Simulation summary

Q: What does HSE06+D3(BJ) give for a three-Hf-backed O dangling-bond trap near the amorphous HfO2/single-layer WS2 interface (1.5 Å into the amorphous HfO2 from interface 2) (remark: one site in one model; one charge is only metastable; this method missed its lab check)?
A: The vertical level above valence band of monolayer WS2 (charge 0 to -1) is 1.66 eV, the E_relax after vertical transition (0 → -1) is 1.73 eV and the ΔQ (0/-1) is 6.2 amu^½ Å.